Simulation summary

AlN, (B_Al–Ca_Al) defect complex, charge 0, spin 1/2, about Cs symmetry, nucleus: Al with 4 N at 1.88 to 1.90 Å, 4.59 Å from the atom with the most spin, mean of 2 alike
functional: PBEsol on HSE06 geometries
quadrupole coupling eQVzz/h of ²⁷Al: 0.99 MHz
net spin on the atom (in its Voronoi cell): 0.005 electrons

α-Al2O3, (C_O–F_O) defect complex, charge +1, spin 1, about C1 symmetry, nucleus: Al with 5 O at 1.85 to 1.99 Å and 1 C at 1.97 Å, 1.97 Å from the atom with the most spin
functional: DD-PBE0 on HSE06 geometries
remark: the ground state is unsure
quadrupole coupling eQVzz/h of ²⁷Al: -7.77 MHz
net spin on the atom (in its Voronoi cell): 0.040 electrons